First-principles data

clean W(110) surface, bis(acetylacetonato)dioxomolybdenum adsorbed on a full inhibitor layer of acetylacetone (enol) (bound by Hacac → C5H7O2* + ½ H2; 2.7 per nm²), less one molecule per cell,, 1.48 nm² cell; r2SCAN+rVV10 (remark: not checked against measurements); molecular adsorption energy (negative if bound) -4.82 eV
amorphous SiO2 with 4.1 OH/nm², reaction O-H* + RuCpEt(CO)2 → O-Ru(C5H5)(CO)2* + C2H6 (RuCpEt(CO)2 = dicarbonyl(cyclopentadienyl)(ethyl)ruthenium) at a full inhibitor layer of acetic acid (bound by AcOH + OH* → C2H3O2* + H2O; 3.4 per nm²), less one molecule per cell,, 1.45 nm² cell, gas at 10 Pa; transition-state theory on rev-vdW-DF2//r2SCAN+rVV10 (remark: not checked against measurements; one patch of a glass that a learned potential made; the slab has a lower form; with estimated vibrations); log10 of the net rate per site in s⁻¹, ignoring competing reactions (150 °C) -12.1; log10 of the net rate per site in s⁻¹, ignoring competing reactions (250 °C) -10.0; log10 of the net rate per site in s⁻¹, ignoring competing reactions (350 °C) -8.6
clean Ru(0001) surface, reaction 2 SiC4H11O3* → SiC4H12O3* + C4H9 + SiHO3* at a full inhibitor layer of butyltrihydroxysilane (bound by Si(nBu)(OH)3 → SiC4H11O3* + ½ H2; 5.1 per nm²), 1.57 nm² cell; transition-state theory on rev-vdW-DF2//r2SCAN+rVV10 (remark: r2SCAN+rVV10 missed its lab check on layers' densities and losses; with estimated vibrations); Arrhenius activation energy of the forward reaction (250 °C) 2.54 eV; log10 of the rate constant of the forward reaction in s⁻¹ (250 °C) -10.7; log10 of the forward rate per site in s⁻¹, ignoring the reverse reaction (250 °C) -10.7
bare TiN(100), reaction MoO2Cl2 → MoO2Cl* + Cl* at a full inhibitor layer of 1,2-ethanedithiol (bound by ethanedithiol → C2H5S2* + ½ H2; 3.4 per nm²), less one molecule per cell,, 1.78 nm² cell, gas at 10 Pa; transition-state theory on optB88-vdW//r2SCAN+rVV10 (remark: not checked against measurements; an unconfirmed saddle; other bonds change too; the reference layer relaxed to a lower form; with estimated vibrations); log10 of the reverse rate constant in s⁻¹ (400 °C) 3.1
clean Cu(111) surface, reaction C12H28NSi* → CH2* + C11H26NSi* at a full inhibitor layer of (dimethylamino)dimethyl(octyl)silane (bound by SiMe2(nOct)(NMe2) → SiC12H28N* + ½ H2; 1.3 per nm²), 1.48 nm² cell; transition-state theory on optB88-vdW//r2SCAN+rVV10 (remark: r2SCAN+rVV10 missed its lab check on layers' densities and losses; counts from a higher form of the layer; faster ways of decomposing weren't searched; no saddle was found; the product can fall back, so it assumes a further step that takes 1 s; the products may lie far above their lowest places; with estimated vibrations); log10 of the net rate per site in s⁻¹, ignoring competing reactions (150 °C) -19.0; log10 of the net rate per site in s⁻¹, ignoring competing reactions (250 °C) -15.4; log10 of the net rate per site in s⁻¹, ignoring competing reactions (350 °C) -12.9; log10 of the net rate per site in s⁻¹, ignoring competing reactions (450 °C) -11.1
bare Rh(111), reaction RuO4 → RuO3* + O*, 0.99 nm² cell; r2SCAN+rVV10 (remark: this method missed its lab check on barriers; a bond of the adsorbed molecule is much longer than in the gas; a higher saddle may lie on the way; a lower path may exist; r2SCAN+rVV10's magnetism here may be an artefact); activation barrier (from the adsorbed state) 0.06 eV
aminated m-HfO2(001) with 3.8 bridging NH2/nm² and 3.8 bridging OH/nm², reaction MoF6 → MoF5* + F*, 1.06 nm² cell; r2SCAN+rVV10 (remark: other bonds change too; the slab has a lower form); Mo-O distance at the transition state (a bond that the reaction forms) 1.82 Å; F-Hf distance at the transition state (a bond that the reaction forms) 2.50 Å; Mo-F distance at the transition state (a bond that the reaction breaks) 2.03 Å; lower bound on the transition state's imaginary frequency 70 cm-1; zero-point correction to the transition-state energy (relative to the separated reactants) 0.04 eV
hydroxylated monoclinic ZrO2(-111), with 4.5 bridging OH per nm², carrying the product of Mo(PhEt)2 → Mo(PhEt)* + PhEt, reaction Mo(PhEt)* + H2 → Mo(H2)* + PhEt (with the co-reactant's H-H bond parted), 1.33 nm² cell; r2SCAN+rVV10 (remark: the precursor's own reaction is doubtful); length of the new Mo-H bond in the product 1.70 Å
Si(100)-(2×1), with one OH and one H on each dimer, and every OH on the same side of the row, reaction O-[C3H9Si]* + MoCl5 → O-MoCl4* + [C3H9Si]Cl at a full inhibitor layer of (dimethylamino)trimethylsilane (bound by SiMe3(NMe2) + H* → SiC3H9* + C2H7N; 3.4 per nm²), 1.18 nm² cell, gas at 10 Pa; transition-state theory on r2SCAN+rVV10 (remark: not checked against measurements; an electron may have moved between the precursor and the surface; from a constrained structure, not a true saddle; the final products' energy is unknown; with estimated vibrations); log10 of the net rate per site in s⁻¹, ignoring competing reactions (250 °C) -38.0; log10 of the net rate per site in s⁻¹, ignoring competing reactions (400 °C) -29.6; log10 of the net rate per site in s⁻¹, ignoring competing reactions (550 °C) -24.2
amorphous Al2O3 with 7.2 OH/nm², reaction O-[C3H9Si]* + MoO2(acac)2 → O-MoO(acac)2(O[C3H9Si])* (MoO2(acac)2 = bis(acetylacetonato)dioxomolybdenum) at a full inhibitor layer of (dimethylamino)trimethylsilane (bound by SiMe3(NMe2) + H* → SiC3H9* + C2H7N; 2.7 per nm²), less one molecule per cell,, 1.11 nm² cell, gas at 10 Pa; transition-state theory on rev-vdW-DF2//r2SCAN+rVV10 (remark: not checked against measurements; an unconfirmed saddle; crowded by its periodic images; one patch of a glass that a learned potential made; the slab has a lower form; with estimated vibrations); log10 of the rate constant of the reaction from the adsorbed state in s⁻¹ (250 °C) -11.8
β-Si3N4(0001) with 6.0 OH and 6.0 NH per nm², carrying the product of O-H* + Mo(C6H6)2 → O-Mo(C6H6)(C6H6·H)*, reaction Mo(C6H6)(C6H6·H)* + H2 → Mo(C6H6·H)(H2)* + C6H6 (with the co-reactant's H-H bond parted), 1.50 nm² cell; optB88-vdW//r2SCAN+rVV10 (remark: not checked against measurements; a lower path may exist; a structure isn't fully relaxed; its electronic state is in doubt; the saddle may be that of another motion; the slab has a lower form); activation barrier (from the adsorbed state) 0.91 eV; transition-state energy (relative to the separated reactants) 0.80 eV
hexagonal La2O3(0001) surface with a hydroxyl density of 10.0 OH/nm², reaction Ru(tmm)(CO)3 → RuC7H6O3* (in which the surface's O-H bond parts; Ru(tmm)(CO)3 = tricarbonyl(trimethylenemethane)ruthenium) at a full inhibitor layer of butanethiol (bound by BuSH + OH* → C4H9S* + H2O; 5.8 per nm²), less one molecule per cell,, 1.20 nm² cell, gas at 10 Pa; transition-state theory on ωB97M-V//r2SCAN+rVV10 (remark: not checked against measurements; a higher saddle may lie on the way; an unconfirmed saddle; other bonds change too; the slab has a lower form; the surface has many forms, and lower ones may exist; with estimated vibrations); log10 of the reverse rate constant in s⁻¹ (250 °C) 12.1